rev-vdW-DF2 run on one H atom adsorbed on bare β-Mo2N-type tetragonal W2N(001) (remark: the surface is metastable, as it has a lower form) finished: minimum adatom–W distance in the ground-state adsorption geometry = 1.75 Å, z_ad − z_top(clean) at the lowest-energy site = 1.59 Å, QTAIM (Bader) charge at the minimum-energy site = -0.40 e, magnitude of the adatom's Hirshfeld magnetic moment (spin only) at the lowest-energy site = 0.00 Bohr magnetons
r²SCAN with semicore states run on a-InGaZnO4 (cooling rate 3 K/ps), Zn atom (bonded to 4 O at 1.94 to 2.06 Å), melt-quench model no. 3, without defects (remark: such values missed their lab check; a learned potential made the glass) finished: QCC C_Q for Zn-67 = -16.9 MHz
optB88-vdW//rev-vdW-DF2 run on adlayer of MoCp on Mo/Si-terminated tetragonal MoSi2(110), A = 1.61 nm² (remark: not checked against measurements; at best metastable in rev-vdW-DF2; a forced packing, past saturation) finished: adlayer formation energy per adsorbate at 5.6/nm², with bulk Mo, gaseous CH4 and gaseous H2 as reference states = 6.06 eV
harmonic transition-state theory on RPBE//rev-vdW-DF2 run on cyclo[C(CHCH)CCHCHCH]* + * → cyclo[C(CCH)CCHCHCH]* + H* over Ir(211) finished: log10(k_f/s⁻¹) at 200 °C = 6.8, log10(k_f/s⁻¹) at 300 °C = 8.0, log10(k_f/s⁻¹) at 400 °C = 8.8, log10 of the reverse rate constant in s⁻¹ at 300 °C, per site at unit coverages = 4.2
optB88-vdW//rev-vdW-DF2 run on the reaction Al(N(CH3)2)F2* → Al(N(CH3)2)F* + F* on Al/Ir-terminated IrAl(110) (remark: the same calculation in rev-vdW-DF2 missed its lab check) finished: activation barrier relative to the adsorbed reactant = 0.90 eV, E_TS relative to the gas-phase reactant = -1.83 eV
r²SCAN run on hexagonal lanthanum oxide, interstitial Si (Si_i), ground-state configuration along the migration path (remark: a rival form or path lies close; not checked against measurements) finished: relaxation volume in charge state 0 = 31.2 Å³
LAK on r²SCAN geometries run on amorphous Ga-Zn-O with Ga:Zn = 1:5, O atom (bonded to 1 Ga and 3 Zn; 2.80 Å from the defect) at an O vacancy holding two H (charge 0; as two H on metals; the missing O was bonded to 4 Zn; nearest metals Zn at 1.7 Å, Zn at 1.8 Å, Zn at 2.8 Å, Zn at 2.9 Å and Zn at 3.7 Å) (remark: such values missed their lab check; a learned potential made the glass) finished: ¹⁷O quadrupolar coupling constant C_Q = 2.31 MHz
r²SCAN+SOC + Boltzmann transport with a constant mean free path run on SrCdGe (Pnma), relaxed using the r2SCAN functional, b the shortest axis and c the longest (remark: not checked against measurements; its Fermi surface is small, so slight doping could change this greatly) finished: orbital contribution to the transverse MR ratio (3-axis avg., B·λ = 100 T·nm) = 6.5 %, orbital contribution to the transverse MR ratio (3-axis avg., B·λ = 1000 T·nm) = 180 %, orbital contribution to the longitudinal magnetoresistance at Bλ = 100 T nm, averaged over x, y and z = 1.8 %, orbital contribution to the longitudinal magnetoresistance at Bλ = 1000 T nm, averaged over x, y and z = 15 %